| compound | space group | case | theory | remark | result |
|---|---|---|---|---|---|
| rhombohedral SnSi3C2Ge2 | R3m, #160 | neutral oxygen interstitial (O_i), 32-atom cell, chemical potentials of the pure elements | LAK | doubtful: it includes the strain energy of another functional's geometry | formation energy -2.86 eV |
| trigonal Zn3SeTe2(11-20) slab | P3m1, #156 | 6.4 Å thick film | PBE | - | surface energy γ 0.26 J/m^2 |
| Cd2Zn3S3Se2 | R3m | (11-20) surface, 4.0 Å film | HSE06 | - | calculated E_g^dir 3.494 eV |
| cubic barium metastannate | - | neutral tin vacancy (V_Sn), 35-atom cell, chemical potentials of the pure elements | PBEsol | - | formation energy 10.71 eV |